fluorinated monoclinic HfO2(-111), with 18.3 F per nm², one impact of a neutral 50 eV Ar atom, incident along the normal, on a line that passes 1.88 Å from F 1.8 Å above the top and 1.18 Å from F 1.2 Å above the top, slab at 0 K
functional: r2SCAN molecular dynamics
remark: not checked against measurements; one trajectory, not a mean
number of the slab's bonds left broken (between the atoms that remain, after relaxing): 6
number of new bonds in the slab (between the atoms that remain, after relaxing): 3

rearranged form of amorphous SiO2 with F, one impact of a neutral 25 eV Xe atom, incident along the normal, on a line that passes 0.56 Å from F 1.4 Å below the top and 0.92 Å from Si 2.3 Å below the top, slab at 0 K
functional: r2SCAN molecular dynamics
remark: not checked against measurements; the slab is thin for this impact; one trajectory, not a mean; a learned potential made the glass
number of the slab's bonds left broken (between the atoms that remain, after relaxing): 1
number of new bonds in the slab (between the atoms that remain, after relaxing): 2

Si0.5Ge0.5(100)-2×1 passivated with one chlorine atom per dimer atom, one impact of a neutral 50 eV Ar atom, incident at 55° from the normal, on a line that passes 1.64 Å from Cl 2.0 Å above the top and 1.44 Å from Cl 1.9 Å above the top, slab at 0 K
functional: r2SCAN molecular dynamics
remark: not checked against measurements; a longer run might end differently; one trajectory, not a mean
number of the slab's bonds left broken (between the atoms that remain, after relaxing): 3
number of new bonds in the slab (between the atoms that remain, after relaxing): 3

β-phase Si3N4(0001) functionalized with 6.0 NH2 nm⁻² and 6.0 NH nm⁻², one impact of a neutral 25 eV Ar atom, incident along the normal, on a line that passes 1.55 Å from H 0.1 Å above the top and 0.40 Å from H 0.8 Å below the top, slab at 0 K
functional: r2SCAN molecular dynamics
remark: not checked against measurements; one trajectory, not a mean
number of the slab's bonds left broken: 0.00

bare amorphous Al2O3, one impact of a neutral 35 eV Ar atom, incident along the normal, aimed at a point 0.1 Å from the highest Al atom, on a line that passes 0.10 Å from Al 0.5 Å below the top and 1.69 Å from O at the top, slab at 0 K
functional: r2SCAN molecular dynamics
remark: not checked against measurements; one trajectory, not a mean; a learned potential made the glass
number of the slab's bonds left broken (between the atoms that remain, after relaxing): 2
number of new bonds in the slab (between the atoms that remain, after relaxing): 4